First-principles data

[r²SCAN+rVV10] bcc Li(110)/Cu3Au-type PaIr3(110), coincidence cell 3: work per unit area to separate the interface into two free surfaces = 3.01 J m-2, shortest interatomic distance across the interface = 2.47 Å, V_CPD = -1.28 eV
[r²SCAN+rVV10] tetragonal TiAl(101)/tetragonal MoO2(101): work per unit area to separate the interface into two free surfaces = 3.67 J m-2, shortest interatomic distance across the interface = 1.95 Å
[r²SCAN+rVV10] monoclinic ZnSiO3(100)/TiO2(101) [P42/mnm]: work per unit area to separate the interface into two free surfaces = 1.34 J m-2, shortest interatomic distance across the interface = 1.92 Å, interface dipole (ID) = -1.34 eV
[r²SCAN+rVV10] Fd-3m Ge(100) on Pnma SrSnO3(010): work per unit area to separate the interface into two free surfaces = 1.54 J m-2, shortest interatomic distance across the interface = 1.83 Å, interface dipole (ID) = 0.436 eV
[r²SCAN+rVV10] hexagonal NbB2(0001)/hexagonal Ru(0001): work per unit area to separate the interface into two free surfaces = 5.83 J m-2, shortest interatomic distance across the interface = 2.51 Å, V_CPD = -0.524 eV
[r²SCAN+rVV10] orthorhombic BaAu2P4(111)/orthorhombic Ta3N5(001): work per unit area to separate the interface into two free surfaces = 1.40 J m-2, shortest interatomic distance across the interface = 2.06 Å, interface dipole (ID) = 0.329 eV
[r²SCAN+rVV10] cubic RbGeI3(110)/cubic BaSnO3(110): work per unit area to separate the interface into two free surfaces = 0.408 J m-2, shortest interatomic distance across the interface = 2.89 Å, interface dipole (ID) = -0.305 eV
[r²SCAN+rVV10] tetragonal W5Si3(110)/cubic Ca(110): work per unit area to separate the interface into two free surfaces = 2.25 J m-2, shortest interatomic distance across the interface = 2.93 Å, V_CPD = 1.81 eV
[r²SCAN+rVV10] F-43m YNiSb(110) on I-42d CuInS2(110): work per unit area to separate the interface into two free surfaces = 1.42 J m-2, shortest interatomic distance across the interface = 2.29 Å, interface dipole (ID) = -1.25 eV
[r²SCAN+rVV10] cubic Ar(100)/orthorhombic MgTe2O5(001), coincidence cell 2: work per unit area to separate the interface into two free surfaces = 0.109 J m-2, shortest interatomic distance across the interface = 3.62 Å, interface dipole (ID) = -0.0740 eV
[r²SCAN+rVV10] wurtz-kesterite Ag2ZnSiS4(010)/rhombohedral YI3(0001): work per unit area to separate the interface into two free surfaces = 0.213 J m-2, shortest interatomic distance across the interface = 3.67 Å, interface dipole (ID) = 0.188 eV
[r²SCAN+rVV10] hexagonal ZnO(10-10)/monoclinic ScTaO4(010): work per unit area to separate the interface into two free surfaces = 1.88 J m-2, shortest interatomic distance across the interface = 1.98 Å, interface dipole (ID) = 0.149 eV
[r²SCAN+rVV10] P63mc BeO(11-20) on Cmc21 Si2N2O(010): work per unit area to separate the interface into two free surfaces = 2.67 J m-2, shortest interatomic distance across the interface = 1.65 Å, interface dipole (ID) = -1.14 eV
[r²SCAN+rVV10] tetragonal ZnGeAs2(100)/kesterite Cu2ZnSnS4(100): work per unit area to separate the interface into two free surfaces = 1.76 J m-2, shortest interatomic distance across the interface = 2.33 Å, interface dipole (ID) = -0.197 eV
[r²SCAN+rVV10] cubic BaO(100)/orthorhombic Sb2S3(100): work per unit area to separate the interface into two free surfaces = 0.344 J m-2, shortest interatomic distance across the interface = 3.38 Å, interface dipole (ID) = -0.963 eV
[r²SCAN+rVV10] face-centered cubic Ag(100)/rhombohedral CaCN2(01-12) (remark: this method failed a lab check: work of separation): work per unit area to separate the interface into two free surfaces = 0.593 J m-2
[r²SCAN+rVV10] tetragonal ZrO2(001)/tetragonal Zr3GeO8(001): work per unit area to separate the interface into two free surfaces = 3.25 J m-2, shortest interatomic distance across the interface = 2.13 Å, interface dipole (ID) = 0.258 eV
[r²SCAN+rVV10] hexagonal C(0001)/cubic RbCaF3(100) (remark: this method failed a lab check: work of separation): work per unit area to separate the interface into two free surfaces = 0.312 J m-2
[r²SCAN+rVV10] orthorhombic RuP2(010)/cubic RbI(110): work per unit area to separate the interface into two free surfaces = 0.506 J m-2, shortest interatomic distance across the interface = 3.05 Å, interface dipole (ID) = 1.33 eV
[r²SCAN+rVV10] hexagonal CrSb(10-10)/α-Al(100): work per unit area to separate the interface into two free surfaces = 1.36 J m-2, shortest interatomic distance across the interface = 2.61 Å, V_CPD = 0.636 eV
[r²SCAN+rVV10] I41/a ZrGeO4(001) on Fm-3m CaTe(100): work per unit area to separate the interface into two free surfaces = 0.660 J m-2, shortest interatomic distance across the interface = 2.14 Å, interface dipole (ID) = 0.137 eV
[r²SCAN+rVV10] Fm-3m Pt(111) on Fm-3m ZrC(100): work per unit area to separate the interface into two free surfaces = 3.55 J m-2, shortest interatomic distance across the interface = 2.08 Å, V_CPD = 1.76 eV
[r²SCAN+rVV10] orthorhombic AlGaN2(010) [wurtzite (10-10)]/hexagonal MoTe2(0001): work per unit area to separate the interface into two free surfaces = 0.480 J m-2, shortest interatomic distance across the interface = 3.35 Å, interface dipole (ID) = 0.186 eV
[r²SCAN+rVV10] Fm-3m Pt(111) on P63/mmc Hf3Al3C5(0001): work per unit area to separate the interface into two free surfaces = 4.72 J m-2, shortest interatomic distance across the interface = 2.36 Å, V_CPD = 2.49 eV
[r²SCAN+rVV10] hexagonal Zn(0001)/tetragonal SrWO4(001) (remark: this method failed a lab check: work of separation): work per unit area to separate the interface into two free surfaces = 0.393 J m-2
[r²SCAN+rVV10] orthorhombic TlI(001)/cubic SrTiO3(110): work per unit area to separate the interface into two free surfaces = 0.546 J m-2, shortest interatomic distance across the interface = 2.39 Å, interface dipole (ID) = -0.169 eV
[r²SCAN+rVV10] P-3m1 Ta2C(0001) on P63/mmc Ru(10-11), fit 3: work per unit area to separate the interface into two free surfaces = 6.22 J m-2, shortest interatomic distance across the interface = 2.43 Å, V_CPD = -0.0147 eV
[r²SCAN+rVV10] WC-type MoP(10-10)/monoclinic MgV2O6(001) (remark: this method failed a lab check: work of separation): work per unit area to separate the interface into two free surfaces = 0.588 J m-2
[r²SCAN+rVV10] CsCl-type TbZn(110)/orthorhombic Zr2Se(110): work per unit area to separate the interface into two free surfaces = 2.41 J m-2, shortest interatomic distance across the interface = 2.80 Å, V_CPD = 0.354 eV
[r²SCAN+rVV10] orthorhombic Gd3NbO7(100)/SiC(110) [F-43m]: work per unit area to separate the interface into two free surfaces = 1.82 J m-2, shortest interatomic distance across the interface = 1.67 Å
[r²SCAN+rVV10] hexagonal TlInS2(0001)/cubic Si(110), coincidence cell 4: work per unit area to separate the interface into two free surfaces = 0.825 J m-2, shortest interatomic distance across the interface = 2.73 Å, interface dipole (ID) = -0.966 eV
[r²SCAN+rVV10] cubic CoSi(100)/fcc Cu(111), coincidence cell 3: work per unit area to separate the interface into two free surfaces = 3.33 J m-2, shortest interatomic distance across the interface = 2.33 Å, V_CPD = -0.386 eV